First-principles data

According to DFT (LDA), Ir2As2TeSe (space group P21) (remark: doubtful: it includes the strain energy of another functional's geometry) has a formation energy referenced to the P213 phases of IrAsTe and IrAsSe of 27.53 meV per atom. At the TPSS level, Ir4As4TeSe3 (space group No. 146) (remark: doubtful: it includes the strain energy of another functional's geometry) shows a formation energy referenced to the P213 phases of IrAsTe and IrAsSe of 18.68 meV per atom.